Calculated properties

surface step RuO3(OH)* + H* → RuO3* + H2O* on the (10-11) face of ruthenium by optB88-vdW//rev-vdW-DF2 (remark: this method puts whole depositions too far uphill; a bond is so stretched that an adsorbate may be little more than its pieces) => reaction energy (each species adsorbed separately) 0.69 eV